Calculated properties

According to GLLB-SC, SiGe3O8 (Immm) (-1% biaxial strain in the (001) plane) (remark: doubtful) has a hole mass (harmonic mean over directions) of 1.532 m_e.